First-principles data

## Ho6Mn23 in #225
r2SCAN results
formation energy from the elements: -0.11 eV per atom

## Zr2VPd9 in #123
r2SCAN results
formation energy from the elements: -0.65 eV per atom

## HgBr in #139
r²SCAN+rVV10 results
formation energy from the elements: -0.49 eV per atom
experiment: formation enthalpy -207 kJ/mol for Hg2Br2 (tetragonal)

## C in #71
r²SCAN+rVV10 results
formation energy from the elements: 0.43 eV per atom
experiment: C (diamond, Fd-3m): formation enthalpy 0.45 kcal/mol (298.16 K, relative to graphite)

## CuMnGaTe4 in P4122
r²SCAN+rVV10 results
formation energy from the elements: -0.27 eV per atom

## Ba3Zn4Ge2 in #12
r2SCAN results
formation energy from the elements: -0.45 eV per atom

## CaNi2Si2 in #129
r2SCAN results
formation energy from the elements: -0.63 eV per atom

## Sc2Au8Al in Immm
r2SCAN results
formation energy from the elements: -0.55 eV per atom